one H2 molecule on free-standing pristine monolayer 1H-MoS2, in its physisorption well by r2SCAN+rVV10 => perpendicular distance d of the centre of mass from the sheet's central plane 4.67 Å, tilt angle of the molecular axis from the sheet normal 87 degrees, net molecular charge (Bader) 0.00 e, shortest H(molecule)–S(sheet) distance 3.40 Å, H-H bond length in the molecule 0.743 Å, maximum displacement of the membrane atoms 0.00 Å
the reaction Ni(EtCp)2* → Ni(EtCp)* + (EtCp)* on Ni/Si-terminated NiSi(111) precovered with 1.3 (EtCp) per nm², 1.54 nm² cell by r2SCAN+rVV10//rev-vdW-DF2 (remark: this method puts whole depositions too far uphill) => reaction energy with each species adsorbed separately -2.67 eV
β-Ga2O3 [C2/m], Pt on Ga's site, charge 0, spin 1/2, on the Ga site with 6 O at a mean 2.00 Å, about C1 symmetry, nucleus: O with 3 Ga at 1.84 to 2.01 Å and 1 Pt at 2.29 Å, 2.29 Å from the atom with the most spin by r2SCAN on HSE06 geometries => eQV_zz/h at the ¹⁷O nucleus -2.43 MHz, Voronoi spin population of the atom 0.138 electrons
α-cristobalite SiO₂(101) with 4.9 Q³ silanols/nm², Sb atom (in C10H28GeO2SbSi2; bonded to 2 Si and Ge) of the adsorbed product of the step O-Ge(OEt)3* + Sb(SiMe3)3 → O-Ge(OEt)2(Sb(SiMe3)2)* + SiMe3(OEt) (earlier: Ge(OEt)4 binds at O-H and loses OEt as EtOH), adsorbed at a surface density of 0.61 × 10¹⁴ per cm² by PBEsol ΔSCF on r2SCAN+rVV10 geometries (remark: its lab check passed, but had no case like this; its calibration, in a metal, may not carry over; the product may have lower forms; less sure, as electrons probably drifted into a level that the hole pulls down) => Sb 3d5/2 core-level binding energy (CLBE, from the surface's pre-adsorption vacuum level, aligned to one measured peak) 534.05 eV
platinum dialuminide [Fm3̄m, No. 225], unsupported 1.88-nm-thick nanosheet with (110) faces, made, 9-layer slab at 300 K, current in the [001] direction by DFT (r2SCAN) (remark: not checked against measurements) => ballistic conductance per unit width at E − EF = -0.2 eV 18.6 G₀/nm, ballistic conductance per unit width at E − EF = -0.1 eV 18.3 G₀/nm, ballistic conductance per unit width at E − EF = +0.1 eV 17.0 G₀/nm, ballistic conductance per unit width at E − EF = +0.2 eV 16.4 G₀/nm
reaction MoCp(CO)2(NO)* + O* → Mo(CO)2(NO)* + cyclo[CH(O)CHCHCHCH]* on Mo(110) precovered with 11.4 O per nm², in-plane cell area 1.75 nm² by harmonic transition-state theory on RPBE//rev-vdW-DF2 (remark: the layer rearranges into a higher form than its reference, and a lower one may exist; the layer rearranges into a lower form than its reference; the layer has a lower arrangement that the search missed; the path's real top is probably higher; only an estimate, as no saddle converged; may be too fast, as any rise to the separated fragments isn't counted) => log10 k_fwd (s⁻¹ per site, unit coverages) at 200 °C -26.7, log10 k_fwd (s⁻¹ per site, unit coverages) at 300 °C -19.6, log10 k_fwd (s⁻¹ per site, unit coverages) at 400 °C -14.5
hafnium oxide [Pca2₁, No. 29], Sr_Hf-Y_Hf, charge 0, spin 1/2, about C1 symmetry, nucleus: Hf with 7 O at 2.06 to 2.20 Å, 2.12 Å from the atom with the most spin by hybrid DFT (HSE06) (remark: a lower, rearranged state exists; the electron may be partly the host's own) => Voronoi spin population of the atom -0.018 electrons, s-orbital spin population in the atom's PAW sphere -0.001 electrons, integrated p spin density inside the atomic PAW sphere -0.001 electrons, atomic d spin population ρd (PAW sphere) -0.019 electrons
reaction Ru(C6H6)(tmm)* → Ru(cyclo[CCHCHCHCHCH])(tmm)* + H* on Ru(0001) precovered with 10.1 H per nm², 1.59 nm² cell, tmm: trimethylenemethane by rev-vdW-DF2 (remark: this method missed its lab check on clean surfaces' barriers; the barrier may be too high, as the path starts above the reactants' lowest state; the search may have missed a lower arrangement of the layer) => forward barrier Ea,fwd, referenced to the adsorbed reactant 0.72 eV, transition-state destabilisation relative to the clean surface, both energies referenced to the gas (positive = less stable) 0.27 eV
amorphous ternary oxide containing gallium and zinc in a mole ratio of 1 to 5, O atom (bonded to 4 Zn; 3.04 Å from the defect) at an O vacancy holding two H (charge 0; as two H on metals; the missing O was bonded to 2 Ga and 1 Zn; nearest metals Ga at 1.8 Å, Zn at 2.0 Å, Ga at 2.8 Å, Zn at 3.2 Å and Zn at 3.3 Å) by HSE06 on r2SCAN geometries (remark: such values missed their lab check; a learned potential made the glass; includes a lasting rearrangement of the glass) => ¹⁷O C_Q 1.74 MHz
amorphous ternary oxide containing indium and zinc in a mole ratio of 1 to 3, Zn atom (bonded to 4 O; 3.42 Å from the defect) at interstitial H (charge -1; as H on metal; nearest metals Zn at 1.6 Å, In at 1.9 Å, Zn at 2.4 Å, Zn at 3.1 Å and Zn at 3.4 Å) by DFT (r2SCAN) (remark: not checked against measurements; a learned potential made the glass; usually not the lowest form at this charge; without the cell's charged background, about 0.2 eV higher per unit of positive charge; with the core hole its sign may differ) => initial-state Zn 1s core-level shift (CLS) from the mean Zn binding energy in the defect-free film 0.69 eV, Zn 1s binding energy shift in the initial-state approximation, relative to the same atom without the defect 0.15 eV
Ti(OH)₃-OTi(OH)₃ + 2 HF reaction (aqueous, Ti-O cleavage, TiO₂ cluster model), pathway via initial coordination of the entering group to the metal, an alternative to the lowest one located, 3 additional explicit waters, preassembled etchant at 1 mol/L by LC-ωPBE-D3(BJ)/SMD//B3LYP-D4 (remark: this method missed its lab check; the metal has fewer neighbors than in many solids, so may react far more easily than its film; the metal may hold too few waters; ωB97M-V's barriers on metals are below measured ones; forms with a further bridge, which can be much lower, were left out) => Δ‡G at 25 °C (greatest increase from the reactants or any preceding local minimum) 41.5 kJ/mol
cubic boron nitride, vanadium on the B site, total spin moment of 2 μB in the 0 charge state and 3 μB in the -1 charge state by hybrid DFT (HSE06) => ΔQ (0/-1) 0.71 amu^½ Å, maximum ionic displacement between the 0 and -1 charge states 0.09 Å